Calculated properties

ZnBeS2 (space group Pmn2_1, No. 31) | DFT (r2SCAN) | Zn root mean square displacement (1D RMSD) at 0 K: 0.046 angstrom | Be root mean square displacement (1D RMSD) at 0 K: 0.068 angstrom | S root mean square displacement (1D RMSD) at 0 K: 0.047 angstrom
K3GaS3 (space group P2_1/c, No. 14) | r2SCAN+rVV10 | K root mean square displacement (1D RMSD) at 0 K: 0.070 angstrom | Ga root mean square displacement (1D RMSD) at 0 K: 0.046 angstrom | S root mean square displacement (1D RMSD) at 0 K: 0.062 angstrom
cadmium diphosphide (space group I4_122, No. 98) | DFT (r2SCAN) | Cd root mean square displacement (1D RMSD) at 0 K: 0.045 angstrom | P root mean square displacement (1D RMSD) at 0 K: 0.049 angstrom
tin niobate (space group R3m, No. 160) | DFT (r2SCAN) | Sn root mean square displacement (1D RMSD) at 0 K: 0.044 angstrom | Nb root mean square displacement (1D RMSD) at 0 K: 0.034 angstrom | O root mean square displacement (1D RMSD) at 0 K: 0.060 angstrom
HfFeIrGa (space group F-43m, No. 216) | DFT (r2SCAN) | Hf root mean square displacement (1D RMSD) at 0 K: 0.027 angstrom | Fe root mean square displacement (1D RMSD) at 0 K: 0.039 angstrom | Ir root mean square displacement (1D RMSD) at 0 K: 0.027 angstrom | Ga root mean square displacement (1D RMSD) at 0 K: 0.039 angstrom
Ba2YScS5 (space group Cmc21) | r2SCAN+rVV10 | Ba root mean square displacement (1D RMSD) at 0 K: 0.039 angstrom | Y root mean square displacement (1D RMSD) at 0 K: 0.040 angstrom | Sc root mean square displacement (1D RMSD) at 0 K: 0.048 angstrom | S root mean square displacement (1D RMSD) at 0 K: 0.053 angstrom
Y10Mn13C18 (space group I-43m, No. 217) | DFT (r2SCAN) | Y root mean square displacement (1D RMSD) at 0 K: 0.034 angstrom | Mn root mean square displacement (1D RMSD) at 0 K: 0.038 angstrom | C root mean square displacement (1D RMSD) at 0 K: 0.055 angstrom
GdPS (space group Pnma) | DFT (r2SCAN) | Gd root mean square displacement (1D RMSD) at 0 K: 0.033 angstrom | P root mean square displacement (1D RMSD) at 0 K: 0.050 angstrom | S root mean square displacement (1D RMSD) at 0 K: 0.048 angstrom
MnPd4 (space group I4/m, No. 87) | DFT (r2SCAN) | Mn root mean square displacement (1D RMSD) at 0 K: 0.045 angstrom | Pd root mean square displacement (1D RMSD) at 0 K: 0.036 angstrom
BaSrLaBiO6 (space group Pc, No. 7) | DFT (r2SCAN) | Ba root mean square displacement (1D RMSD) at 0 K: 0.038 angstrom | Sr root mean square displacement (1D RMSD) at 0 K: 0.038 angstrom | La root mean square displacement (1D RMSD) at 0 K: 0.036 angstrom | Bi root mean square displacement (1D RMSD) at 0 K: 0.027 angstrom | O root mean square displacement (1D RMSD) at 0 K: 0.063 angstrom
HZO (space group P2_1, No. 4) | DFT (r2SCAN) | Hf root mean square displacement (1D RMSD) at 0 K: 0.027 angstrom | Zr root mean square displacement (1D RMSD) at 0 K: 0.031 angstrom | O root mean square displacement (1D RMSD) at 0 K: 0.052 angstrom
Pt4SeS3 (space group P-4m2) | DFT (r2SCAN) | Pt root mean square displacement (1D RMSD) at 0 K: 0.030 angstrom | Se root mean square displacement (1D RMSD) at 0 K: 0.034 angstrom | S root mean square displacement (1D RMSD) at 0 K: 0.041 angstrom